Calculated properties

Formula, Space group, Method, Result
ZrCoH3, "Cmcm, no. 63", r2SCAN, maximum spin moment within an atomic sphere 1.17 μ_B
La2AgAu4Ge3, "P-4m2, no. 115", r2SCAN, plasma frequency 4.06 eV; Fermi-surface rms average of v_F 5.21 ×10⁵ m/s; interconnect figure of merit ρλ 19.2 ×10⁻¹⁶ Ω m²; minimum plasma energy ħω_p 3.59 eV; maximum Drude plasma frequency 4.27 eV; electrical resistivity times electron mean free path (ρ·λ) for transport along the best axis 17.4 ×10⁻¹⁶ Ω m²
Sr6FeIr2O12, "C2/m, no. 12", HSE06, calculated energy gap for one spin direction 3.86 eV
ScAlB3, "Cmcm, no. 63", r2SCAN, ε_2^inter(0.5 eV) 19; ε_2^inter(0.75 eV) 11; ε_2^inter(1 eV) 15; ε_2^inter(1.25 eV) 16; ε_2^inter(1.5 eV) 12; ε_2^inter(2 eV) 14
La3Au2Al7, "R-3m, no. 166", r2SCAN, ρλ along the worst axis 29.8 ×10⁻¹⁶ Ω m²
ScMg2Au8, "C2/m, no. 12", r2SCAN, ⟨V_Bader⟩(Sc) 10.2 Å³; ⟨V_Bader⟩(Mg) 5.6 Å³; ⟨V_Bader⟩(Au) 21.5 Å³
BaPa2S6, P-31m, r2SCAN+rVV10, enthalpy of formation -1.95 eV/atom
YScZn2, P4/mmm, r2SCAN, ρλ along the worst axis 24.3 ×10⁻¹⁶ Ω m²